First-principles data

single Mo adatom on Ru(0001) covered by one pseudomorphic W layer / RPBE (remark: the same calculation in r2SCAN+rVV10 missed its lab check on metal adatoms; the added element's arrangement is assumed) / adsorption energy from the free atom (negative if bound): -5.081 eV
fluorine adatom on copper (111) / RPBE (remark: not checked against measurements) / adsorption energy from the free atom (negative if bound): -3.570 eV
isolated Mo adatom on strained W(110) (in-plane εxx = εyy = −1.5%) / RPBE (remark: the same calculation in r2SCAN+rVV10 missed its lab check on metal adatoms) / adsorption energy from the free atom (negative if bound): -5.049 eV
single adatom of W on Mo(110) with one quarter of its top-layer sites taken by Al / RPBE (remark: the same calculation in r2SCAN+rVV10 missed its lab check on metal adatoms; the added element's arrangement is assumed) / adsorption energy from the free atom (negative if bound): -5.848 eV